Simulation summary

1. diamond(100)-(2×1), with one H on each dimer atom, band of the bend of CH bonded to three C (the higher in wavenumber of 2 such; 24 modes per cell), 1.0 nm² cell: PBEsol intensity-weighted harmonic frequency ΣI_iω_i/ΣI_i 1190 1/cm
2. OH-covered am-Al₂O₃ in a rearranged geometry, with 5.4 × 10¹⁴ OH/cm² replaced by Br, surface area of 1.11 nm² per cell: r²SCAN+rVV10 (remark: a rebuilt layer, which a real surface needn't reach; one patch of a glass that a learned potential made) ΔV_vac relative to the unmodified surface, referenced to the bulk-like potential in the slab interior 2.76 eV